## alpha-diplatinum silicide, substrate: Si(001)
r2SCAN results
strain at the best simple match to Si(001): 2.4 %
strain at the best match to Si(001) that keeps its symmetry: 2.4 %
strain at the best simple match to Si(001) that keeps its symmetry: 2.4 %
smallest cell that fits Si(001) within 2%: 163 Å²